Task: estimate the TM result for a two-dimensional (2D) nanosheet of FeC6Sn2N6 (space group No. 147) (thickness 1 layer) (remark: doubtful: the result may have an error that comes from the set-up or the analysis).
Answer: calculated E_gap 3.3 eV